Compound & Space group & Method & Magnetisation [T] & Spin polarisation at Fermi level [%] \\
\hline
Mn2CoZn & P4mm & DFT-r2SCAN & 0.23 & 25 \\